{"compound": "AgHS", "space_group": "Aem2", "method": "rVV10", "remark": "doubtful", "orientationally averaged effective hole mass (harmonic average) [m_0]": 0.529}
{"compound": "Pd4CuSn", "space_group": "C2/m", "method": "SOGGA", "DOS within ~0.4 eV of EF [states/eV per atom]": 0.492}
{"compound": "CaRuCoSi2", "space_group": "I-4m2", "system": "(100) surface plane, 12.0 Å film", "method": "DFT (r2SCAN)", "WF [eV]": 4.21}
{"compound": "Ba2GaAsO", "space_group": "P-1", "system": "neutral missing arsenic atom (v_{As}), 30-atom cell, from the pure elements", "method": "DFT (r2SCAN)", "E_f [eV]": 3.26}
{"compound": "ScVCr2O6", "space_group": "R3", "system": "neutral Cr-on-Sc antisite, 40-atom cell, from the pure elements", "method": "DFT (PBEsol)", "E_f [eV]": 3.73}
{"compound": "Ba4SbAsH2", "space_group": "Imma", "method": "hybrid DFT (HSE06)", "computed band gap Eg [eV]": 1.26}
{"compound": "Ta5Mo3", "space_group": "C2/m", "system": "(010) surface plane, 4.8 Å film", "method": "HISS", "remark": "doubtful: it includes the strain energy of another functional's geometry", "γ_surf [J/m2]": 3.44}
{"compound": "Hf3PdNi2Al3", "space_group": "P-62m", "system": "Co substituting for Ni, 25% Co", "method": "r2SCAN+SOC", "DOS within ~0.4 eV of EF [states/eV per atom]": 0.404}
{"compound": "V8W", "space_group": "I4/mmm", "method": "MACE-MPA-0 (machine-learned potential)", "Hill-averaged shear modulus GH [GPa]": 37.54, "E_VRH [GPa]": 105.9, "stiffness matrix element C11 [GPa]": 296.8, "stiffness matrix element C12 [GPa]": 144.1, "stiffness matrix element C13 [GPa]": 148.2, "stiffness matrix element C33 [GPa]": 301.8}
{"compound": "Mo2VO6", "space_group": "P42/mnm", "system": "(001) surface, 4.2 Å film", "method": "HISS", "net magnetic moment μ [μB/atom]": 0.33}
{"compound": "NbMo3W2CN5", "space_group": "Pm", "method": "PET-MAD-S 1.6 (machine-learned potential)", "polycrystalline transverse sound velocity [km/s]": 3.407, "Debye characteristic temperature from elastic data [K]": 520.6}
{"compound": "Bi2Sb3GaTe9", "space_group": "Cm", "method": "rVV10", "atomic volume [Å³ per atom]": 34.1}
{"compound": "Sc4GaC2Bi", "space_group": "P-6m2", "system": "neutral missing bismuth atom (v_{Bi}), 32-atom cell, from the pure elements", "method": "r2SCAN+SOC", "E_f [eV]": 1.10}
{"compound": "ZrMo6P4", "space_group": "P-6m2", "method": "DFT (PBEsol)", "density [g cm⁻³]": 8.204, "nearest-neighbor distance averaged over all atoms [angstrom]": 2.480, "unit cell dimension a [angstrom]": 7.553, "lattice parameter c [angstrom]": 3.240, "mean bond length at the Mo site for 4-fold coordination [angstrom]": 2.456}
{"compound": "Ba3P2O2Se6", "space_group": "P-3m1", "method": "DFT-LDA", "remark": "doubtful: it includes the strain energy of another functional's geometry", "formation energy from the elements [eV atom⁻¹]": -1.55}
{"compound": "Sr2TiTaO6", "space_group": "Fm-3m", "system": "neutral titanium-on-tantalum antisite defect (Ti_{Ta}), 40-atom cell", "method": "DFT-LDA", "DOS within ~0.4 eV of EF [states/eV per atom]": 0.185}